DFT results

amorphous Sc0.6Si0.4O1.7 on GaN was studied in r²SCAN with hybrid band edges (remark: a learned potential made the glass; this method failed a lab check: barrier for electrons), where its electron barrier equals 2.84 eV.